{"formula": "NaFe2F6", "sg": "P312", "xc": "r2SCAN+U", "formation energy [eV/atom]": -2.68}
{"formula": "Mn6Ir2N", "sg": "P4/mmm", "xc": "r2SCAN", "formation energy [eV/atom]": -0.42}
{"formula": "rhombohedral aluminum carbide", "sg": "R-3m", "xc": "r2SCAN+rVV10", "formation energy [eV/atom]": -0.23, "lab value": "formation enthalpy = -209 kJ/mol, or -0.309 eV/atom (298 K)"}
{"formula": "BaBi4Te4Se3", "sg": "P-3m1", "xc": "optB86b-vdW", "formation energy [eV/atom]": -0.58}
{"formula": "U2W", "sg": "P6/mmm", "xc": "PBE", "formation energy [eV/atom]": 0.09}
{"formula": "Ca2Pd9B5", "sg": "P3m1", "xc": "r2SCAN", "formation energy [eV/atom]": -0.36}
{"formula": "Th3Ni2S2", "sg": "R-3m", "case": "no spin", "xc": "r2SCAN", "formation energy [eV/atom]": -1.31}
{"formula": "Fr2NaAcCl6", "sg": "Fm-3m", "xc": "HSE06", "formation energy [eV/atom]": -2.29}
{"formula": "Ni6PdPt", "sg": "P-6m2", "xc": "PBE", "formation energy [eV/atom]": 0.00}
{"formula": "K2PdI3Cl", "sg": "Amm2", "xc": "r2SCAN+rVV10", "formation energy [eV/atom]": -1.20}
{"formula": "Ca2Cd3Zn", "sg": "R-3m", "xc": "r2SCAN", "formation energy [eV/atom]": -0.31}
{"formula": "CeFe4Ni8", "sg": "I4/mmm", "xc": "r2SCAN", "formation energy [eV/atom]": -0.16}
{"formula": "K2CoGaO4", "sg": "C2", "xc": "r2SCAN+U", "formation energy [eV/atom]": -1.76}
{"formula": "SiOCl2", "sg": "P-1", "xc": "r2SCAN+rVV10", "formation energy [eV/atom]": -2.07}
{"formula": "Sn16ICl8F55", "sg": "Pm", "xc": "r2SCAN+rVV10", "formation energy [eV/atom]": -2.44}
{"formula": "Mn2O3 (manganese(III) oxide)", "sg": "Im-3", "xc": "r2SCAN", "formation energy [eV/atom]": -2.01, "lab value": "Mn2O3 (phase not stated): formation enthalpy = -959.8 kJ/mol (298 K)"}